formula, space group, functional, ΔHf [eV per atom]
Ba2Pt5P, #107, r2SCAN meta-GGA, -0.86